Calculated properties

## one Ga atom on free-standing monolayer h-BN with a four-atom hole (one N and its three neighbours), where it lands, in a periodic sheet of 68 atoms
HSE06+rVV10 on r²SCAN+rVV10 geometries results
highest occupied molecular orbital (HOMO) energy with respect to the vacuum on the atom's side of the sheet: -6.60 eV
LUMO energy relative to the vacuum level on the atom's side: -4.57 eV

## one Rh atom on free-standing monolayer 1H-MoSe2 with one Se vacancy in the upper face, where it lands from above, in a periodic sheet of 80 atoms
r²SCAN+rVV10 results
highest occupied molecular orbital (HOMO) energy with respect to the vacuum on the atom's side of the sheet: -5.33 eV
LUMO energy relative to the vacuum level on the atom's side: -4.77 eV